Calculated properties

At the GGA-PBE level, the (001) surface plane of SnGeSi (C2/m, No. 12) (5.3 Å layer with hydrogen surface passivation) shows a computed smallest direct gap of 1.377 eV.